According to r2SCAN+rVV10 with HSE06 band edges, Sc on Ge's site in Ge4SeS3 (space group P-1) (an ordered alloy, on the 2i site with 3 S neighbours at a mean 2.44 Å, in the growth that favours it most, with chemical potentials relative to the elements of -4.65 eV for Sc and 0 eV for Ge) (remark: not checked against measurements) has a formation energy with Fermi level at valence band top (charge +1) of 0.85 eV and a formation energy with Fermi level in mid gap of 1.66 eV.
At the HSE06 on r2SCAN geometries level, a Zn atom (bonded to 4 O; 3.29 Å from the defect) at interstitial H (charge -1; as H on metal; nearest metals Zn at 1.6 Å, Zn at 1.8 Å, Ga at 2.5 Å, Zn at 3.1 Å and Zn at 3.3 Å) in amorphous In-Ga-Zn oxide (In:Ga:Zn = 1:3:6) (remark: such values missed their lab check; a learned potential made the glass; usually not the lowest form at this charge) shows a quadrupole coupling C_Q of ⁶⁷Zn of -16.3 MHz.
According to GGA-PBEsol, anti-site disordering in Cr₃Si (chromium silicide) (space group Pm3̄n) (S = 0.75, where S = 1 is full order and S = 0 a random alloy, magnetic moments started ferromagnetic) has a root-mean-square displacement of the atoms from their lattice sites of 0.03 Å and a largest principal strain against the perfect crystal at equal volume (in any cell, uncertain by up to 2 points) of 0.1 %.
At the RPBE level, a cluster of 5 zinc atoms on the ruthenium (0001) surface with a quarter monolayer of oxygen ordered (2×2) in hcp hollow sites (most stable configuration found, no reaction with the surface) (remark: the same calculation in r2SCAN+rVV10 missed its lab check; a larger cell may hold a lower, longer shape; rests on an intact structure that is metastable against reacting with the surface; a cluster changed between flat and heaped in this method) shows a binding energy per atom against isolated adatoms (positive if bound) of 0.12 eV, an energy to detach one atom as an isolated adatom of 0.17 eV, an energy per atom relative to the bulk metal of -0.04 eV, a binding energy per atom against free atoms (positive if bound) of 0.78 eV and an energy to split into adsorbed clusters of 3 and 2 atoms of 0.23 eV.
According to HSE06 on r2SCAN geometries, a Ga atom (bonded to 4 O; 3.03 Å from the defect) at an O vacancy (charge +2; the missing O was bonded to 3 Ga; nearest metals Ga at 1.9 Å, Ga at 2.6 Å, Ga at 2.8 Å, Ga at 3.0 Å and Ga at 3.0 Å) in amorphous Ga-Zn-O with Ga:Zn = 5:1 (remark: such values missed their lab check; a learned potential made the glass; includes a lasting rearrangement of the glass) has a quadrupole coupling C_Q of ⁷¹Ga of 22.9 MHz.
At the RPBE level, Al-site Mn at the commensurate NiAl(110)/TaN(0001) heterointerface, with TaN in the WC structure type and Ta-terminated (one impurity atom per 1.51 nm², near-coincidence match of 13:20 surface cells, in-plane rotation 16.1°, misfit accommodated by straining TaN 1.5% and -0.6%) (remark: the same calculation in r2SCAN missed its lab check; an idealized interface, with no sites tried inside the TaN; the conductor would break within itself first) shows a Rice-Wang change in the work of separation per solute atom (negative if embrittling) (solute on the TaN fracture surface) of 1.71 eV.
According to r²SCAN, ZrN (zirconium nitride) (space group Fm3̄m) (relaxed shear on the (110) plane in the [11̄0] direction at a fixed hydrostatic pressure of −2 GPa, stress and strain measured from equilibrium at that pressure) has a strain enthalpy (at 1.4% shear strain) of 1.5 meV/atom, a strain enthalpy (at 3.5% shear strain) of 9.4 meV/atom, a strain enthalpy (at 7% shear strain) of 37.4 meV/atom and a strain enthalpy (at 10.5% shear strain) of 82.2 meV/atom.
According to r2SCAN with half a core hole, an O atom (neighbours Ga at 1.85 Å (which has 4 O), Ga at 1.99 Å (5 O), In at 2.25 Å (6 O)) in amorphous In-Ga-O with In:Ga = 1:5 (defect-free, melt-quenched sample 4, broadened by 1 eV, energy scale aligned to the experimental peak of ZnO) (remark: not checked against measurements; a learned potential made the glass) has a peak cross-section of the O K-edge absorption (1st of 4 peaks) of 0.91 Mb, a peak cross-section of the O K-edge absorption (2nd of 4 peaks) of 0.88 Mb, a peak cross-section of the O K-edge absorption (3rd of 4 peaks) of 0.98 Mb and a peak cross-section of the O K-edge absorption (4th of 4 peaks) of 0.44 Mb.
At the rev-vdW-DF2 level, Al(CH₃)₂ adsorbed on the Al-terminated Al₃Ti(110) surface precovered with 17.1 Al atoms/nm² (slab area 1.4 × 10⁻¹⁴ cm² per cell) shows a shortest bond from adsorbate Al to surface Al of 2.87 Å, a Al-C bond length within the adsorbate of 2.00 Å and a C-H bond length within the adsorbate of 1.10 Å.
According to RPBE, P at a Cu site of the metastable coincidence interface joining the Al-terminated (001) face of θ-CuAl₂ to the N-terminated (0001) face of WC-type TaN (one impurity atom per 1.08 nm², near-coincidence match of 3:15 surface cells, in-plane rotation 15°, misfit accommodated by straining TaN 0.1% and -3.7%) (remark: the same calculation in r2SCAN missed its lab check; an idealized interface, with no sites tried inside the TaN; the clean interface may be only metastable; a lower structure may exist; the fracture surfaces are metastable; a lower, rearranged form isn't counted; may depend strongly on the coverage; the conductor would break within itself first) has a Rice-Wang change in the work of separation per solute atom (negative if embrittling) (solute on the CuAl2 fracture surface) of -0.52 eV.
At the DD-r2SCAN level, Mg on Al's site next to Si on Al's site in theta-Al2O3 (space group C2/m) (in its lowest form at each charge) (remark: not checked against measurements) shows a lowest principal value of the elastic dipole (positive if it expands the crystal) (charge 0) of 0.4 eV, a middle principal value of the elastic dipole (positive if it expands the crystal) (charge 0) of 4.8 eV and a highest principal value of the elastic dipole (positive if it expands the crystal) (charge 0) of 5.9 eV.
According to B3LYP-D4/C-PCM, hydrolytic cleavage of the molybdenum–oxygen bond of the MoO₃ model compound MoO₂(OH)-OMoO₂OH by H₃O⁺ in aqueous acid (without additional explicit water molecules, etchant 1 mol L⁻¹, hydrolysis route) (remark: this method missed its lab check; rough, as its top isn't a saddle; the metal has fewer neighbors than in many solids, so may react far more easily than its film; the metal may hold too few waters; with so few waters the barrier may be far off; ωB97M-V's barriers on metals are below measured ones; forms with a further bridge, which can be much lower, were left out) has a Gibbs energy rise at 25 °C (between the two points that set ωB97M-V's barrier) of 41.5 kJ/mol.
According to HSE06, a defect pair of a nitrogen-on-oxygen substitution and a barium-on-hafnium substitution in baddeleyite-type HfO₂ (charge +2, spin 1/2, on the O site with 3 Hf at a mean 2.08 Å, about C1 symmetry, nucleus: Ba with 9 O at 2.32 to 3.16 Å and 1 N at 2.85 Å, part of the defect, 2.85 Å from the atom with the most spin) has a quadrupole coupling eQVzz/h of ¹³⁷Ba of 169 MHz, a field-gradient asymmetry η of 0.73, a net spin on the atom (in its Voronoi cell) of 0.002 electrons and a net p spin on the atom (in its PAW sphere) of 0.001 electrons.
According to r2SCAN with HSE06 band edges, a manganese-on-gallium substitution in luzonite Ga₀.₇₅Al₀.₂₅As (space group P4̄3m) (atomically ordered alloy, each species in equilibrium with its pure elemental phase) (remark: not checked against measurements) has a formation energy with Fermi level in mid gap of 0.46 eV and a most stable charge with Fermi level in mid gap of -1 e.
According to optB88-vdW on rev-vdW-DF2 geometries, an ordered monolayer of the phosphonic acid C11H25O4P (R-PO(OH)2 → RPO3H* + ½ H2, R = 11-hydroxyundecyl) on clean Rh(111) (remark: not checked against measurements; a small difference, which magnifies errors) has a reaction energy per added molecule (on going from 3.22 to 4.02 per nm², negative if favourable) of -3.2 eV and a reaction energy per added molecule (on going from 4.02 to 4.60 per nm², negative if favourable) of -2.9 eV.
At the r²SCAN level, a defect pair of a silicon-on-nitrogen antisite defect and an aluminum-on-silicon substitution in beta-Si₃N₄ (space group P6₃/m) (at the N site with 3 Si neighbors (average distance 1.73 Å), spin moment 0 μB in the 0 charge state and 1 μB in the -1 charge state, with the -1 charge state in a metastable structure) (remark: one charge is never the lowest (negative U); the pair isn't bound at some charges) shows a mass-weighted displacement ΔQ between the charge states (0/-1) of 3.59 amu^½ Å and a largest displacement of an atom between the charge states (0/-1) of 0.58 Å.
At the HSE06 ΔSCF level, a Si atom (bonded to 1 O at 1.64 Å, 2 Si at 2.33 to 2.35 Å and 1 Ge at 2.39 Å; bonded to the added O; 1.0 Å into the Si0.75Ge0.25 from the interface) at a Si dangling bond (backed by two Si and one Ge, a model of the Pb1 centre) with added OH (charge 0; 0.2 Å into the amorphous SiO2 from the interface) in a stack of SiO2 on Si0.75Ge0.25(001) strained to Si (remark: atoms' shifts narrowly missed their lab check; one small model of the interface; the alloy is an ordered stand-in; the frozen core made Si's shifts 12% too large in test molecules) shows a core-level Si 2p binding-energy shift (relative to the mean line inside the Si0.75Ge0.25 without the defect) of 0.65 eV.
At the PBEsol (partly with r2SCAN force constants) + T-matrix and Boltzmann transport level, an erbium-on-gallium substitution in zincblende GaSb (space group F4̄3m) (q = 0, Er displaced into an interstitial–vacancy-like geometry, n_def = 1 × 10²⁰ cm⁻³) (remark: the same calculation in r2SCAN missed its lab check; from a small supercell, whose images affect the defect strongly; the host's gap nearly or wholly closes in this functional) shows a mean phonon-defect scattering rate (0.5 THz) of 0.46 ns⁻¹, a mean phonon-defect scattering rate (1 THz) of 56 ns⁻¹, a mean phonon-defect scattering rate (1.5 THz) of 82 ns⁻¹, a mean phonon-defect scattering rate (2 THz) of 130 ns⁻¹ and a mean phonon-defect scattering rate (3 THz) of 170 ns⁻¹.
At the rev-vdW-DF2 level, the reaction SiH₃CH₃* → CH₃* + SiH₃* on Co/Si-terminated CoSi(100) precovered with 4.3 PF₃ per nm² (slab area 1.17 × 10⁻¹⁴ cm² per cell) (remark: this method missed its lab check on clean surfaces' barriers) shows an activation barrier from the adsorbed reactant of 1.36 eV, a reverse activation barrier from the separately adsorbed products of 1.32 eV and an energy of the transition state relative to the gas-phase reactant of 0.25 eV.
At the rev-vdW-DF2 level, an ordered monolayer of the phosphonic acid C12H24F3O3P (R-PO(OH)2 → RPO3H* + H*, R = 12,12,12-trifluorododecyl, H* on a surface anion) on bare AlN(101̄0) surface (4.32 × 10¹⁴ molecules/cm², 2 per cell) (remark: not checked against measurements; protons moved, so the layer isn't quite the equation's product; the molecules pull a cation off the surface, and may etch it) shows a reaction energy per molecule (from the uncoated surface and the gas, negative if favourable) of -6.51 eV and a reaction energy per area (from the uncoated surface and the gas, negative if favourable) of -28.1 eV/nm².
At the LAK on r2SCAN geometries level, a Zn atom (bonded to 4 O; 3.93 Å from the defect) at an O vacancy with one H 2.5 Å away (charge -1; as H on metal; the missing O was bonded to 4 In; the metals nearest to the vacant site are In at 1.6 Å, In at 1.9 Å, In at 2.4 Å, In at 2.6 Å and Zn at 3.6 Å) in amorphous In-Zn-O with In:Zn = 2:1 (remark: such values missed their lab check; a learned potential made the glass; it may ionize in a larger cell; metals trap two of the electrons, and in HSE06 such forms are almost never as stable as charge +1) shows a quadrupole coupling C_Q of ⁶⁷Zn of -13.7 MHz.
According to HISS, a palladium-on-germanium substitution in rutile GeO₂ (net magnetization 0 μB (q = 0), 1 μB (q = -1)) (remark: this method missed its lab check) has a transition level above valence band (0/-1) of 3.27 eV and a transition level below conduction band (0/-1) of 1.77 eV.
According to r²SCAN, the oxygen vacancy near the interface between a HfO₂/SiO₂ stack and Si₀.₇₅Ge₀.₂₅(001) strained to the silicon lattice (0.7 Å into the amorphous SiO2 from interface 1, the upper (001) face of Si0.75Ge0.25 against SiO2, total charge 0, reaction: Si-Si + H2O → Si-OH + H-Si) (remark: one path at one site in one model; not checked against measurements) has a forward barrier of 0.69 eV, a reverse barrier of 2.17 eV and a reaction energy (final less initial state) of -1.49 eV.
At the r2SCAN+rVV10//rev-vdW-DF2 level, the reaction Si2H6* + Cl* → SiH3SiH2* + HCl* on Si-terminated NiSi2(111) precovered with 8.7 Cl per nm² (1.15 nm² cell) (remark: the same calculation in rev-vdW-DF2 missed its lab check on clean surfaces' barriers; the surface itself rearranges; the layer rearranges into a higher form than its reference, and a lower one may exist; the barrier may be too high, as the path starts above the reactants' lowest state; a lower path, on which other bonds change too, may exist) shows an activation barrier from the separately adsorbed reactants of 2.91 eV and a reverse activation barrier from the separately adsorbed products of 2.31 eV.